First-principles data

ordered CdS0.2Te0.8 (I-4m2) | PET-OMAD-S (machine-learned potential) | stiffness matrix element C44 20.50 GPa | Poisson's ratio from the Hill-averaged bulk and shear moduli 0.347 | isotropic aggregate VP 3.328 km/s | transverse wave speed cT in a polycrystalline solid 1.613 km/s | θD from elastic constants 169.7 K
AuAgCl6 (gold silver chloride) (P312) | LDA | stiffness matrix element C44 13.58 GPa | Poisson's ratio from the Hill-averaged bulk and shear moduli 0.377 | isotropic aggregate VP 3.573 km/s | transverse wave speed cT in a polycrystalline solid 1.586 km/s | θD from elastic constants 191.7 K
MgBeSi2As4 (I-42m) | PET-OMAD-S (machine-learned potential) | stiffness matrix element C44 47.26 GPa | Poisson's ratio from the Hill-averaged bulk and shear moduli 0.277 | isotropic aggregate VP 5.517 km/s | transverse wave speed cT in a polycrystalline solid 3.063 km/s | θD from elastic constants 368.5 K
ordered CdS0.4Se0.2Te0.4 (I-4m2) | Stillinger-Weber (force field) | stiffness matrix element C44 32.26 GPa | Poisson's ratio from the Hill-averaged bulk and shear moduli 0.271 | isotropic aggregate VP 3.936 km/s | transverse wave speed cT in a polycrystalline solid 2.207 km/s | θD from elastic constants 238.4 K
WRuNi2 (P4/mmm) | PET-OMat-S (machine-learned potential) | stiffness matrix element C44 149.2 GPa | Poisson's ratio from the Hill-averaged bulk and shear moduli 0.309 | isotropic aggregate VP 5.477 km/s | transverse wave speed cT in a polycrystalline solid 2.878 km/s | θD from elastic constants 409.9 K
Ba-Sr-Cu-Ag compound BaSrCuAg (F-43m) | PBEsol | stiffness matrix element C44 15.78 GPa | direction-averaged ωp 4.394 eV | orientation-averaged ρλ product 13.42 10⁻¹⁶ Ω m² | Poisson's ratio from the Hill-averaged bulk and shear moduli 0.286 | isotropic aggregate VP 2.976 km/s | transverse wave speed cT in a polycrystalline solid 1.629 km/s
CaRh2O6 (P-31m) | MACE-MPA-0 (machine-learned potential) | stiffness matrix element C44 31.00 GPa | Poisson's ratio from the Hill-averaged bulk and shear moduli 0.323 | isotropic aggregate VP 5.458 km/s | transverse wave speed cT in a polycrystalline solid 2.792 km/s | θD from elastic constants 393.7 K
Sr-Zn-Al compound Sr2ZnAl7 (P-4m2) | SevenNet-0 (machine-learned potential) | stiffness matrix element C44 10.71 GPa | Poisson's ratio from the Hill-averaged bulk and shear moduli 0.382 | isotropic aggregate VP 4.549 km/s | transverse wave speed cT in a polycrystalline solid 1.985 km/s | θD from elastic constants 237.4 K
SnCs2S2O8 (R-3m) | MACE-MPA-0 (machine-learned potential) | stiffness matrix element C44 9.04 GPa | Poisson's ratio from the Hill-averaged bulk and shear moduli 0.331 | isotropic aggregate VP 2.998 km/s | transverse wave speed cT in a polycrystalline solid 1.507 km/s | θD from elastic constants 193.9 K
RuPd5 (P-62m) | SevenNet-l3i5 (machine-learned potential) | stiffness matrix element C44 44.81 GPa | Poisson's ratio from the Hill-averaged bulk and shear moduli 0.378 | isotropic aggregate VP 4.816 km/s | transverse wave speed cT in a polycrystalline solid 2.136 km/s | θD from elastic constants 289.9 K
NbW4RuC6 (niobium tungsten ruthenium carbide) (P-6m2) | PET-OMat-S (machine-learned potential) | stiffness matrix element C44 172.4 GPa | Poisson's ratio from the Hill-averaged bulk and shear moduli 0.250 | isotropic aggregate VP 6.870 km/s | transverse wave speed cT in a polycrystalline solid 3.966 km/s | θD from elastic constants 596.1 K
In5B2Sb7 (I-4m2) | PET-OMat-S (machine-learned potential) | stiffness matrix element C44 28.52 GPa | Poisson's ratio from the Hill-averaged bulk and shear moduli 0.301 | Vickers hardness (empirical model) 3.250 GPa | isotropic aggregate VP 3.672 km/s | transverse wave speed cT in a polycrystalline solid 1.958 km/s | θD from elastic constants 208.2 K
La2N (lanthanum nitride) (P-3m1) | SevenNet-l3i5 (machine-learned potential) (remark: doubtful: it relaxed to a cell whose proportions differ from the given one's by over 8%) | stiffness matrix element C44 7.79 GPa | Poisson's ratio from the Hill-averaged bulk and shear moduli 0.407
Zr-Ag-Cu compound Zr2AgCu (P4mm) | PET-MAD-S 1.6 (machine-learned potential) | stiffness matrix element C44 59.53 GPa | Poisson's ratio from the Hill-averaged bulk and shear moduli 0.307 | isotropic aggregate VP 4.547 km/s | transverse wave speed cT in a polycrystalline solid 2.400 km/s | θD from elastic constants 300.3 K
Rb2SrMgSb2 (rubidium strontium magnesium antimonide) (P-4m2) | PET-OMAD-S (machine-learned potential) | stiffness matrix element C44 8.00 GPa | Poisson's ratio from the Hill-averaged bulk and shear moduli 0.275 | isotropic aggregate VP 2.915 km/s | transverse wave speed cT in a polycrystalline solid 1.623 km/s | θD from elastic constants 159.6 K
MgNi2Ga (P4/mmm) | SevenNet-l3i5 (machine-learned potential) | stiffness matrix element C44 63.41 GPa | Poisson's ratio from the Hill-averaged bulk and shear moduli 0.373 | isotropic aggregate VP 5.309 km/s | transverse wave speed cT in a polycrystalline solid 2.392 km/s | θD from elastic constants 341.9 K
Cu-Ni-Co compound Cu2NiCo (P4/mmm) | EAM (force field) | stiffness matrix element C44 101.2 GPa | Poisson's ratio from the Hill-averaged bulk and shear moduli 0.299 | isotropic aggregate VP 5.160 km/s | transverse wave speed cT in a polycrystalline solid 2.763 km/s | θD from elastic constants 408.5 K
RhSi2 (rhodium silicide) (Fm-3m) | PBEsol | stiffness matrix element C44 30.83 GPa | direction-averaged ωp 6.512 eV | orientation-averaged ρλ product 10.31 10⁻¹⁶ Ω m² | Poisson's ratio from the Hill-averaged bulk and shear moduli 0.445 | isotropic aggregate VP 5.807 km/s | transverse wave speed cT in a polycrystalline solid 1.828 km/s
Mg2CuSi2 (magnesium copper silicide) (P4/mbm) | PET-OMAD-S (machine-learned potential) | stiffness matrix element C44 15.94 GPa | Poisson's ratio from the Hill-averaged bulk and shear moduli 0.356 | isotropic aggregate VP 5.709 km/s | transverse wave speed cT in a polycrystalline solid 2.696 km/s | θD from elastic constants 356.6 K
MgLaNi2As2 (P-3m1) | SevenNet-0 (machine-learned potential) | stiffness matrix element C44 37.34 GPa | Poisson's ratio from the Hill-averaged bulk and shear moduli 0.355 | isotropic aggregate VP 4.667 km/s | transverse wave speed cT in a polycrystalline solid 2.210 km/s | θD from elastic constants 282.8 K
TiPd2In (Fm-3m) | PBEsol | stiffness matrix element C44 70.70 GPa | Poisson's ratio from the Hill-averaged bulk and shear moduli 0.411
Sr2AsPS6 (R3) | MACE-MPA-0+D3(BJ) (machine-learned potential) | stiffness matrix element C44 2.63 GPa | Poisson's ratio from the Hill-averaged bulk and shear moduli 0.409
MoWPbSrO8 (I-4) | PET-OMat-S (machine-learned potential) | stiffness matrix element C44 23.94 GPa | Poisson's ratio from the Hill-averaged bulk and shear moduli 0.322 | isotropic aggregate VP 3.948 km/s | transverse wave speed cT in a polycrystalline solid 2.024 km/s | θD from elastic constants 270.9 K
Al6N5P (P31m) | PET-MAD-S 1.6+D3(BJ) (machine-learned potential) | stiffness matrix element C44 98.24 GPa | Poisson's ratio from the Hill-averaged bulk and shear moduli 0.251 | isotropic aggregate VP 10.11 km/s | transverse wave speed cT in a polycrystalline solid 5.827 km/s | θD from elastic constants 850.5 K
NaIn2BiI6 (sodium indium bismuth iodide) (R3) | PET-MAD-S 1.6 (machine-learned potential) | stiffness matrix element C44 4.65 GPa | Poisson's ratio from the Hill-averaged bulk and shear moduli 0.394 | isotropic aggregate VP 1.884 km/s | transverse wave speed cT in a polycrystalline solid 0.787 km/s | θD from elastic constants 75.39 K
La2LiCuSi2 (lanthanum lithium copper silicide) (P-6m2) | MACE-MPA-0 (machine-learned potential) | stiffness matrix element C44 37.90 GPa | Poisson's ratio from the Hill-averaged bulk and shear moduli 0.249 | isotropic aggregate VP 4.498 km/s | transverse wave speed cT in a polycrystalline solid 2.599 km/s | θD from elastic constants 305.4 K
Co-Ir-Ag compound CoIrAg (I4mm) | PET-OMat-S (machine-learned potential) | stiffness matrix element C44 76.17 GPa | Poisson's ratio from the Hill-averaged bulk and shear moduli 0.297 | isotropic aggregate VP 4.154 km/s | transverse wave speed cT in a polycrystalline solid 2.233 km/s | θD from elastic constants 305.3 K
VTi3C4 (vanadium titanium carbide) (I4/mmm) | PET-MAD-S 1.6 (machine-learned potential) | stiffness matrix element C44 146.7 GPa | Poisson's ratio from the Hill-averaged bulk and shear moduli 0.221 | isotropic aggregate VP 9.635 km/s | transverse wave speed cT in a polycrystalline solid 5.765 km/s | θD from elastic constants 883.3 K
Cd5Mg2STe6 (R3m) | PET-OMat-S (machine-learned potential) | stiffness matrix element C44 11.23 GPa | Poisson's ratio from the Hill-averaged bulk and shear moduli 0.339 | isotropic aggregate VP 3.302 km/s | transverse wave speed cT in a polycrystalline solid 1.629 km/s | θD from elastic constants 167.7 K
Pd-Ni-Au-Sn compound PdNiAuSn (I-4m2) | SevenNet-0 (machine-learned potential) | stiffness matrix element C44 17.63 GPa | Poisson's ratio from the Hill-averaged bulk and shear moduli 0.463 | isotropic aggregate VP 3.481 km/s | transverse wave speed cT in a polycrystalline solid 0.915 km/s | θD from elastic constants 122.6 K
Sr-Mg-Ga-Al compound SrMgGa2Al (I-4m2) | PET-OMAD-S (machine-learned potential) | stiffness matrix element C44 40.80 GPa | Poisson's ratio from the Hill-averaged bulk and shear moduli 0.208 | isotropic aggregate VP 4.722 km/s | transverse wave speed cT in a polycrystalline solid 2.866 km/s | θD from elastic constants 337.8 K
MgAl2Se4 (magnesium aluminum selenide) (I-42m) | PET-OMAD-S (machine-learned potential) | stiffness matrix element C44 20.21 GPa | Poisson's ratio from the Hill-averaged bulk and shear moduli 0.293